According to r²SCAN+D4, In₃P₂As (space group I4̄m2) has a formation energy of -0.37 eV per atom. At the GGA-PBE level, ScBiFe2O6 (space group R3) (remark: not the ground state) shows a formation energy of -1.71 eV per atom.